HISS+SOC predicts that the (001) surface of Sn3AsTe2 (space group C2/m) (6.6 Å film) (remark: doubtful: it includes the strain energy of another functional's geometry) has a surface formation energy of 0.27 J/m2. r2SCAN+rVV10 predicts that Cl substituting for O (5-fold site) in Na2AuCoO4 (space group Amm2) (1 in 16) (remark: not the ground state) has a total spin magnetic moment of the cell of 9 μB and a largest atomic spin magnetic moment of 2.491 μB. EAM (force field) gives the Pd-Au-Ag compound Pd₆Au₂Ag (space group C2/m) a bulk modulus of 174 GPa. GGA-PBEsol predicts that a Cs₂GeCl₅Br(100) slab (space group I4mm) (3.7 Å thin film) has a surface formation energy of 0.12 J/m2. r²SCAN gives a neutral W vacancy (site 3 of 4) in V5W11 (space group P4/mmm) (32-atom cell, W-rich) a formation energy of 4.45 eV. PBEsol+DMFT predicts that YCo₂P₂ (yttrium cobalt phosphide) (space group P-3m1) has a largest persistent d-electron local moment in the paramagnet of 0.146 μB and a largest equal-time local magnetic moment of any d shell of 1.407 μB. GGA-PBEsol gives a BiSO₃F(010) slab (space group P2₁/m) (14.2 Å thin film) a calculated smallest valence-to-conduction band gap at the same k-point of 2.923 eV. optB88-vdW predicts that the (101) facet of BaRuP (barium ruthenium phosphide) (space group P4/nmm) (7.4 Å thin film) (remark: doubtful: it includes the strain energy of another functional's geometry) has a surface formation energy of 0.97 J/m2.